According to RPBE//r²SCAN+rVV10, the reaction Zr* + 4 F* + TMEDA(g) → Zr vacancy + ZrF4(TMEDA)(g) (TMEDA = tetramethylethylenediamine) at a top Zr atom (originally bonded to 6 F; already out on the surface, 6.4 Å from its lattice site) on fluorinated m-ZrO2(-111), F areal density 18.0 × 10¹⁴ cm⁻² (on a reconstructed surface, cell area 1.33 nm²) (remark: not checked against measurements; the surface has many rebuilt forms, and lower ones may exist; the surface is metastable, as it has a lower form) has a ΔE_rxn per atom removed (overall reaction) of 0.00 eV.

At the r²SCAN+rVV10 on rev-vdW-DF2 geometries level, an ordered monolayer of the sulfonic acid C18H38O3S (R-SO3H → RSO3* + ½ H2, R = octadecyl) on adsorbate-free Ir(111) surface (4.49 molecules/nm², 2 per cell) (remark: not checked against measurements) shows a bare-substrate work function of 5.64 eV.

According to r²SCAN+rVV10//rev-vdW-DF2, the AlI3* + CuI* → AlI4* + Cu* reaction on the θ phase of CuAl2, (101) surface, Al/Cu-terminated (remark: this method puts whole depositions too far uphill) has an energy change of the surface reaction, each species adsorbed on its own of 1.11 eV.

According to r²SCAN+rVV10, tetragonal (P42/nmc) Hf0.75Zr0.25O2 doped with 6.25 at.% Si (cation basis) (zero pressure, one Hf23Zr7Si2O64 SQS) (remark: the tetragonal cell is distorted, and is tetragonal only on average) has a mean Si charge state from Bader partitioning, positive for electron loss of 3.31 e, a mean Hf charge state from Bader partitioning, positive for electron loss of 2.74 e, a mean Zr charge state from Bader partitioning, positive for electron loss of 2.70 e and a mean O charge state from Bader partitioning, positive for electron loss of -1.38 e.

According to PBEsol (partly with r²SCAN force constants) + T-matrix and Boltzmann transport, P incorporated on the O sublattice in α-Ga2O3 (q = +5, P relaxed into a vacancy–P_i-like complex, phonon–electron scattering omitted, n_def = 1 × 10^20 cm^-3, directional avg.) (remark: the same calculation in r2SCAN missed its lab check on dopants that give free carriers) has a κ_lat at 300 K with the defects modeled as pure mass disorder of 15.2 W/(m·K).

At the PBEsol ΔSCF on r²SCAN+rVV10 geometries level, a Si atom (in I3Si; bonded to 3 I, and to Ti of the surface) of reacted SiI4 (split into I3Si (on Ti) and I (on Ti)) on clean TiN(100) slab (at a coverage of 0.86/nm²) (remark: not checked against measurements; other products may be lower) shows a shift in Si 2p3/2 core ionisation energy (binding energy plus adsorbate-free surface work function) relative to silicon attached to 4 I in SiI4 gas of -4.73 eV.

At the DFT-PBEsol level, the band of the Si-O stretch of OH bonded to Si (mixed with the motion of the slab's own bonds; bend of OH bonded to Si; the higher in wavenumber of 2 such; 2 modes per cell) at the reacting site after the step O-MoCl4* + N2H4 → O-MoCl3(NHNH2)* + HCl (earlier: MoCl5 binds at O-H and loses Cl as HCl) on OH-terminated α-cristobalite SiO2(101) with 4.9 single Si-OH groups per nm² (supercell cross-section 1.6 nm²) (remark: the product may have lower forms) shows an average length of the stretching bonds of 1.626 Å.

At the r²SCAN+rVV10 level, a C atom (bonded to 2 H, C and Si) of intact adsorbed Si(nPr)Cl3 on hydroxyl-covered monoclinic ZrO2(-111) with a bridging OH density of 4.5 × 10¹⁴ cm⁻² (at a coverage of 0.75/nm²) (remark: partly dissociated, with a bond stretched by over 18%; at best metastable, as a reacted form is lower; a bond of the surface opens) shows a shortest C–H bond length of 1.09 Å, a longest C–H bond length of 1.10 Å, a bonded C–C distance of 1.52 Å, a d(C–Si) of 1.91 Å and a height h above the top non-H atom of the adsorbate-free slab of 3.0 Å.